Simulation summary

1. amorphous Si40B36Al24 oxide: r2SCAN with HSE06's shift (remark: a learned potential made the glass) calculated Tauc gap 7.23 eV, refractive index at 633 nm 1.483